Calculated properties

We ran PBEsol on cubic MgScIrGe (F4̄3m, No. 216) (remark: without LO-TO splitting) and found that its top zone-centre optical mode is 326 1/cm.
When LaCu2InO4 (P-3m1) is calculated with LDA (remark: without LO-TO splitting), the top zone-centre optical mode is 729 1/cm.
We ran r2SCAN on hexagonal Ba₂AgCuSb₂ (P6̄m2, No. 187) (remark: without LO-TO splitting) and found that its top zone-centre optical mode is 163 1/cm.
We ran LDA on Rb2Na2SeTe (P4mm) (remark: without LO-TO splitting) and found that its top zone-centre optical mode is 201 1/cm.
We ran PBEsol on CuAgGa2S2Se2 (P1) (remark: without LO-TO splitting) and found that its top zone-centre optical mode is 338 1/cm.
When Zr3Ga (P63/mmc) is calculated with r2SCAN (remark: without LO-TO splitting), the top zone-centre optical mode is 230 1/cm.
When tetragonal Ba₄Se₃Te (I4/mmm, No. 139) is calculated with r2SCAN+D3(BJ) (remark: without LO-TO splitting), the top zone-centre optical mode is 135 1/cm.
When LiBa2TiO6 (Fm-3m) is calculated with PBEsol (remark: without LO-TO splitting), the top zone-centre optical mode is 624 1/cm.
We ran HSE06 on tetragonal AuO (P4₂/mmc, No. 131) (remark: without LO-TO splitting) and found that its top zone-centre optical mode is 419 1/cm.
We ran r2SCAN on rhombohedral FrKI₂ (R3̄m, No. 166) ((0001) biaxial strain, ε = -1.5%) (remark: without LO-TO splitting) and found that its top zone-centre optical mode is 108 1/cm.
We ran r2SCAN+D4 on tetragonal Rb₄TeSe (P4/mmm, No. 123) (remark: without LO-TO splitting) and found that its top zone-centre optical mode is 98 1/cm.
When rhombohedral germylrubidium (R3m, No. 160) (in the CsGeH₃ lattice) is calculated with r2SCAN (remark: without LO-TO splitting), the top zone-centre optical mode is 1722 1/cm.